Compound	Symmetry	System	Theory	Remark	Electron work function [eV]
Ba2La4Sb3O2	I4/mmm	(101) surface, 14.5 Å film	DFT-HSE06	-	2.47
HfPd4Zn5 (110) surface	P4/mmm	6.5 Å thin film	DFT-HSE06	-	4.39
Pt2ZnGe2	P-3m1	(11-20) surface, 8.6 Å film	DFT-r2SCAN	-	4.54
V3W6Cr2 (110) surface	C2/m	12.7 Å thin film	N12	-	4.26
Ba2Bi (100) surface	I4/mmm	5.2 Å thin film	DFT-r2SCAN	-	2.03
Co3Zn2Ge2 (0001) surface	R-3m	19.3 Å thin film	DFT-PBEsol	-	4.30
Ni2B (110) surface	Fm-3m	8.5 Å thin film	vdW-DF2	-	4.98
SrMgSn (100) surface	Pnma	16.2 Å thin film	SCAN+rVV10	-	4.21
Ti4Ru	R-3m	(11-20) surface, 6.6 Å film	vdW-DF	-	3.71
CaY2Ru	-	(110) film, about 10 Å thick (on the ordered crystal's own axes), with Ba for the outermost Ca	DFT-HSE06	-	2.59
Nb2WMo8	C2/m	(110) surface, 9.3 Å film	DFT-r2SCAN	-	3.67
YFe2GeP (100) surface	I4mm	7.7 Å thin film	SOGGA	doubtful	4.21